DFT results

Within DFT-r2SCAN, an O atom (bonded to 2 In and 2 Zn; to 2 In and 1 Zn without the defect; 3.70 Å from the defect) at interstitial H (charge +1; as a hydroxyl; nearest metals Ga at 2.3 Å, Zn at 2.3 Å, Zn at 2.7 Å, Ga at 2.8 Å and In at 3.0 Å) in low-density non-crystalline InGaZnO₄ (mass density 5.53 g/cm³) (remark: not checked against measurements; a learned potential made the glass; without the cell's charged background, about 0.2 eV higher per unit of positive charge; with the core hole its sign may differ) is found to have an initial-state O 1s binding energy relative to the average for oxygen in the defect-free film of 0.65 eV and an O 1s binding energy shift in the initial-state approximation, relative to the same atom without the defect of 1.06 eV. Within DFT-r2SCAN, an O atom (bonded to 2 In and 1 Ga; 3.19 Å from the defect) at an O vacancy (charge +2; the missing O was bonded to 1 Ga and 3 Zn; nearest metals Zn at 2.4 Å, Zn at 2.5 Å, Zn at 2.6 Å, Ga at 2.7 Å and In at 3.1 Å) in amorphous In-Ga-Zn-O (In:Ga:Zn = 3:2:1) (remark: not checked against measurements; a learned potential made the glass; without the cell's charged background, about 0.2 eV higher per unit of positive charge; with the core hole its sign may differ) is found to have an initial-state O 1s binding energy relative to the average for oxygen in the defect-free film of -0.17 eV and an O 1s binding energy shift in the initial-state approximation, relative to the same atom without the defect of 0.00 eV.